Computed values

Compound & Space group & Case & Theory & Result \\
\hline
hcp Cu & - & - & GFN1-xTB (tight binding) & lowest optical phonon frequency at Γ (imaginary shown as negative) 66.40 1/cm \\
SrAl2ZrO6 & P4/mmm & at 3 GPa & rigid-ion Morse (force field) & cell volume per atom 10.0 A^3/atom \\
Ti$_3$Co$_3$GeSi$_2$ & P$\bar{6}$2m & +1.6% biaxial strain in the (0001) plane & MACE-MPA-0 (machine-learned potential) & strain energy E$_s$ 3.328 meV atom⁻¹; average of the two in-plane principal stresses (tension taken as positive) 2.381 GPa \\
ordered Sc$_{0.125}$Ga$_{0.375}$Al$_{0.5}$N & Cm & - & r²SCAN & conduction-band effective mass 0.28 m_e \\